Q: What does SevenNet-l3i5 (machine-learned potential) give for HfZrCo2Pt2Zn2 in P-4m2?
A: The elastic stiffness c44 is 44.32 GPa, the isotropic Poisson ratio (VRH) is 0.447, the v_L (polycrystal) is 3.803 km/s, the polycrystalline transverse sound velocity is 1.181 km/s and the Debye characteristic temperature from elastic data is 161.2 K.

Q: What does TASK give for CdTe in P3̄m1?
A: The electron effective mass is 0.20 m_e.
Experiment gives CdTe (zincblende, F-43m) an electron mass of 0.11 m_e (300 K).

Task: estimate the Stillinger-Weber (force field) result for ordered Hg₀.₈Zn₀.₂Se₀.₂Te₀.₈ in I4̄m2 (-1% biaxial strain parallel to (001)).
Answer: V/N 31.2 Å³ per atom

Task: estimate the r2SCAN+rVV10+SOC result for Mo₂IrAg₂Pt₃ in Pmm2 (uniaxial strain ∥ [001]: -3%, transverse dimensions constant).
Answer: DOS within ~0.2 eV of E_F 0.824 states/eV per atom